Computed values

DFT-PBEsol gives Ba2MgSn2 (C2/m) a formation enthalpy of -0.65 eV per atom.

DFT-PBEsol gives SrCa3MgZn3 (Fmmm) a formation enthalpy of -0.14 eV per atom.

DFT-HSE06 predicts that Pt2B (P63/mmc) (remark: doubtful: it includes the strain energy of another functional's geometry) has a formation enthalpy of -0.27 eV per atom.

DFT-HSE06 predicts that Zn2Lu2AlGaSe2Te6 (P1) has a formation enthalpy of -0.85 eV per atom.

DFT-HSE06 gives Ta2NbCN2 (P3m1) (remark: doubtful: it includes the strain energy of another functional's geometry) a formation enthalpy of -0.96 eV per atom.

WC gives Pb2SnTeSe2 (Cm) (remark: doubtful: it includes the strain energy of another functional's geometry) a formation enthalpy of -0.48 eV per atom.

DFT-r2SCAN predicts that La2YP2 (P4/mbm) has a formation enthalpy of -1.44 eV per atom.

SCAN predicts that CoSb2-type iridium pernitride (remark: doubtful: it includes the strain energy of another functional's geometry) has a formation enthalpy of 0.32 eV per atom.

DFT-PBEsol gives ScPt4Al3 (R-3m) a formation enthalpy of -1.05 eV per atom.

optB88-vdW predicts that Y3Rh2AgIn3 (P-62m) (remark: doubtful: it includes the strain energy of another functional's geometry) has a formation enthalpy of -0.64 eV per atom.

PET-OMAD-S (machine-learned potential) predicts that TiPtGe2 (Pmc21) (remark: doubtful: it relaxed to a cell whose proportions differ from the given one's by over 8%) has a formation enthalpy of -0.52 eV per atom.

SevenNet-0 (machine-learned potential) predicts that Hg4Zn5CdS6Te4 (Cm) has a formation enthalpy of -0.40 eV per atom.